{"compound": "rhombohedral FeTa3(PO4)6", "space_group": "R3, rhombohedral", "method": "r2SCAN+U and HSE06", "elastic constant (C11) [GPa]": 147, "elastic constant (C12) [GPa]": 29.0, "elastic constant (C13) [GPa]": 50.6, "elastic constant (C33) [GPa]": 70.4, "elastic constant (C44) [GPa]": 54.9, "elastic constant (C14) [GPa]": -11.7}
{"compound": "rhombohedral ordered Mg0.8Zn0.2Se", "space_group": "R3m, rhombohedral", "method": "r2SCAN+rVV10 and r2SCAN", "elastic constant (C11) [GPa]": 84.3, "elastic constant (C12) [GPa]": 40.2, "elastic constant (C13) [GPa]": 35.1, "elastic constant (C33) [GPa]": 92.3, "elastic constant (C44) [GPa]": 15.5, "elastic constant (C14) [GPa]": -7.6}
{"compound": "tetragonal La4Cu4O4Se3S", "space_group": "P4mm, tetragonal", "method": "r²SCAN", "elastic constant (C11) [GPa]": 153, "elastic constant (C12) [GPa]": 65.2, "elastic constant (C13) [GPa]": 57.9, "elastic constant (C33) [GPa]": 103, "elastic constant (C44) [GPa]": 34.7, "elastic constant (C66) [GPa]": 62.5}
{"compound": "Sr3Al3TaSi2O14", "space_group": "P321", "method": "r²SCAN", "elastic constant (C11) [GPa]": 167, "elastic constant (C12) [GPa]": 66.5, "elastic constant (C13) [GPa]": 77.2, "elastic constant (C33) [GPa]": 210, "elastic constant (C44) [GPa]": 64.9, "elastic constant (C14) [GPa]": -4.3}
{"compound": "rhombohedral yttrium scandium indium oxide YScIn2O6", "space_group": "R3, rhombohedral", "method": "r²SCAN", "elastic constant (C11) [GPa]": 286, "elastic constant (C12) [GPa]": 153, "elastic constant (C13) [GPa]": 115, "elastic constant (C33) [GPa]": 218, "elastic constant (C44) [GPa]": 68.3, "elastic constant (C14) [GPa]": 6.6}
{"compound": "monoclinic RbAu(IO3)4", "space_group": "C2, monoclinic", "method": "r²SCAN", "elastic constant (C11) [GPa]": 48.7, "elastic constant (C12) [GPa]": 10.8, "elastic constant (C13) [GPa]": 8.9, "elastic constant (C22) [GPa]": 26.0, "elastic constant (C23) [GPa]": 15.5, "elastic constant (C33) [GPa]": 51.1}
{"compound": "monoclinic B2S2O9", "space_group": "C2, monoclinic", "method": "r2SCAN+rVV10 and r2SCAN", "elastic constant (C44) [GPa]": 36.6, "elastic constant (C55) [GPa]": 37.7, "elastic constant (C66) [GPa]": 67.3, "elastic constant (C15) [GPa]": 7.7, "elastic constant (C25) [GPa]": -27.8, "elastic constant (C35) [GPa]": -1.6}
{"compound": "monoclinic Be2Ge2As3P", "space_group": "C2, monoclinic", "method": "r²SCAN", "elastic constant (C46) [GPa]": -0.1}
{"compound": "monoclinic thallium vanadium sulfide TlV5S8", "space_group": "Cm, monoclinic", "method": "r2SCAN and HSE06", "elastic constant (C44) [GPa]": 44.6, "elastic constant (C55) [GPa]": 35.0, "elastic constant (C66) [GPa]": 43.5, "elastic constant (C15) [GPa]": 1.2, "elastic constant (C25) [GPa]": 7.1, "elastic constant (C35) [GPa]": 13.1}
{"compound": "orthorhombic Li2B3O4F3", "space_group": "P212121, orthorhombic", "method": "r²SCAN", "elastic constant (C11) [GPa]": 31.7, "elastic constant (C12) [GPa]": 13.8, "elastic constant (C13) [GPa]": 10.5, "elastic constant (C22) [GPa]": 138, "elastic constant (C23) [GPa]": 49.3, "elastic constant (C33) [GPa]": 65.1}
{"compound": "monoclinic KB21H18", "space_group": "C2, monoclinic", "method": "r²SCAN", "elastic constant (C44) [GPa]": 3.2, "elastic constant (C55) [GPa]": 2.9, "elastic constant (C66) [GPa]": 5.2, "elastic constant (C15) [GPa]": 0.3, "elastic constant (C25) [GPa]": 0.8, "elastic constant (C35) [GPa]": 2.4}
{"compound": "monoclinic barium titanium molybdenum oxide Ba3TiMo2O9", "space_group": "C2, monoclinic", "method": "r2SCAN+U and PBEsol+U", "elastic constant (C44) [GPa]": 100, "elastic constant (C55) [GPa]": 106, "elastic constant (C66) [GPa]": 97.4, "elastic constant (C15) [GPa]": 12.1, "elastic constant (C25) [GPa]": -3.5, "elastic constant (C35) [GPa]": 4.4}